{"formula": "cubic PbSO", "sg": "P213", "xc": "OFR2", "remark": "doubtful: the average over energy may be far from the value at the Fermi level itself, and can even change the other way", "density of electronic states g(E) within roughly 0.4 eV on either side of the Fermi level [states/eV per atom]": 0.614}